{"formula": "alpha-quartz silica", "sg": "P3221, no. 154", "case": "C-for-Si substitution complexed with an O interstitial (C_{Si}–O_{i}), charge -1, spin 1/2, about C1 symmetry, nucleus: O with 1 C at 1.32 Å and 1 Si at 1.84 Å, part of the defect, 2.17 Å from the atom with the most spin", "xc": "r2SCAN on HSE06 geometries", "remark": "this charge is never the stable one; in a test radical the isotropic part was over 25% off the all-electron value", "isotropic ¹⁷O hyperfine coupling a [MHz]": -37.8, "axial ¹⁷O hyperfine coupling b (A∥ = a + 2b) [MHz]": -31.6}
{"formula": "monoclinic hafnium oxide", "sg": "P21/c, no. 14", "case": "interstitial N (N_{i}), charge +2, spin 1/2, about C1 symmetry, nucleus: O with 1 N at 1.36 Å and 3 Hf at 2.24 to 2.42 Å, 1.36 Å from the atom with the most spin", "xc": "PBEsol on HSE06 geometries", "isotropic ¹⁷O hyperfine coupling a [MHz]": -6.51, "axial ¹⁷O hyperfine coupling b (A∥ = a + 2b) [MHz]": -22.0, "quadrupole coupling eQVzz/h of ¹⁷O [MHz]": -11.0, "net spin on the atom (in its Voronoi cell) [electrons]": 0.123}